DFT results

According to DFT (r2SCAN), the (100) surface of TaMo8 [I4/mmm] (9.4 Å film) has a surface energy per unit area of 3.57 J m⁻².
According to DFT (r2SCAN), the point defect Au_Ge in ilmenite-type ZnGeO3 (1 out of 8) has a substitution energy E_sub of 6.64 eV.
According to hybrid DFT (HSE06), the point defect C_O (site 1 of 2) in trirutile ZnTa2O6 (1 out of 24) (remark: doubtful: two programs disagree under PBEsol) has a maximum atom-resolved spin moment of 1.026 Bohr magnetons.
At the optB86b-vdW level, the (001) surface of Zr2Ta3C5 [No. 139] (11.3 Å thin film) (remark: doubtful: it includes the strain energy of another functional's geometry) shows a surface energy per unit area of 1.93 J m⁻².
According to DFT (r2SCAN), the point defect V_As (q = 0) in Ti2NAs [No. 160] (28 atoms per supercell) has a DOS within ~0.4 eV of E_F of 0.418 states/eV per atom.
At the PET-OMAD-S (machine-learned potential) level, the point defect Pt_Au (q = 0) in Pt2Au2Cu3 [No. 2] (28-atom supercell, referenced to the pure elements) shows a defect formation energy of -0.12 eV.
According to HSE12s, the (101) surface of TaPd5Al4 [No. 123] (8.7 Å thin film) has a DOS within ~0.2 eV of E_F of 0.360 states/eV per atom.
At the hybrid DFT (HSE06) level, the (010) surface of V2CuGa [No. 11] (7.8 Å thin film) (remark: doubtful: it includes the strain energy of another functional's geometry) shows a surface energy per unit area of 2.06 J m⁻².